Simulation summary

ScNiAl2, (001) film, ~13 Å thick, outermost Al replaced by Zn by HSE06 -> theoretical band gap 0.0 eV
hexagonal MoRu4Co(11-20) in P-6m2, film thickness 6.7 Å by HSE06 -> theoretical band gap 0.0 eV
tetragonal LaNiFeAl2 in P4/nmm by r2SCAN -> theoretical band gap 0.0 eV
triclinic ordered Zn0.75Cd0.25GeN2 in P1 by HSE06 -> theoretical band gap 3.0 eV
LaTaSi3, (11-20) film, about 9 Å thick (on the ordered crystal's own axes) by HISS -> theoretical band gap 0.0 eV
VW2Cr3 in P4/mmm, (110) surface, 8.4 Å film by HISS -> theoretical band gap 0.0 eV
monoclinic CdBiS2Cl in C2/m by HSE06 -> theoretical band gap 2.6 eV
orthorhombic BaHfF6 in Cmme by GW (G0W0 from r2SCAN) -> theoretical band gap 11.1 eV
Y3GeTe2 in Immm by r2SCAN+SOC -> theoretical band gap 0.0 eV
monoclinic Co3CuNi in Cm by PBEsol+DMFT -> theoretical band gap 0.0 eV
monoclinic MoVS3Se in Pm, sheet, 2L by HSE06+D3(BJ) -> theoretical band gap 0.0 eV
tetragonal LaIr2GaGe(100) in P4/nmm, film thickness 6.3 Å by PBEsol -> theoretical band gap 0.0 eV
ZrCu2Ga in Fm-3m by LDA -> theoretical band gap 0.0 eV
ZrAg5 in P4/mmm, (110) surface, 6.2 Å film by HISS -> theoretical band gap 0.0 eV
Zr3TaS8 in R-3m by HSE12 -> theoretical band gap 0.0 eV
rhombohedral Mo3PtS4Te4 in R3m by revTPSS -> theoretical band gap 0.0 eV
orthorhombic ScSCl in Pmmn, sheet, 1-layer-thick film by GW (G0W0 from r2SCAN) -> theoretical band gap 4.4 eV
monoclinic Li4ZnN2 in C2/m by LDA -> theoretical band gap 1.1 eV
orthorhombic YGa4 in Imma by HSE06 -> theoretical band gap 0.0 eV
tetragonal YNi2Zn4 in P4_2/mnm by LDA -> theoretical band gap 0.0 eV
Ag6Cu in R-3 by HSE06 -> theoretical band gap 0.0 eV
tetragonal RbCo2Se2 in I4/mmm by AM05 -> theoretical band gap 0.0 eV
CaLa2P in R-3m, (11-20) surface, 4.0 Å film by r2SCAN -> theoretical band gap 0.0 eV
tetragonal TiGa2(001) in I4_1/amd, film thickness 12.1 Å by HSE06 -> theoretical band gap 0.0 eV
monoclinic In4Ga2Te3Se3 in Cm, sheet, 1-layer-thick film by HISS -> theoretical band gap 2.2 eV
trigonal In2Te(0001) in P-3m1, film thickness 11.0 Å by HSE06 -> theoretical band gap 0.0 eV
hexagonal IrB3(11-20) in P-6m2, film thickness 7.3 Å by PBEsol -> theoretical band gap 0.0 eV
tetragonal TiAu4(101) in I4/m, film thickness 6.7 Å by HSE06 -> theoretical band gap 0.0 eV
monoclinic Ti3CuGa3(100) in C2/m, film thickness 9.8 Å by HSE06 -> theoretical band gap 0.0 eV
orthorhombic SrRh5P2 in Immm by HSE06 -> theoretical band gap 0.0 eV
monoclinic Co2Pt(100) in C2/m, film thickness 3.9 Å by HSE06 -> theoretical band gap 0.0 eV
monoclinic InAl2NAs2(010) in Cm, film thickness 7.5 Å by LDA -> theoretical band gap 1.1 eV